Computed values

CaKH₃(100) [Pnma] | r2SCAN | surface energy σ 0.49 J/m²
Bi₂ZrCs₂(130) [Ibam] | r2SCAN | surface energy σ 0.15 J/m²